formula, space group, functional, result
Ba2Te3O10, C2/m, hybrid DFT (HSE06), calculated band gap 1.38 eV
MgRuGa2, Cmcm, DFT (r2SCAN), colour CIELAB (L*) 77; colour CIELAB (a*) 2; colour CIELAB (b*) 9; colour CIELAB (C*) 9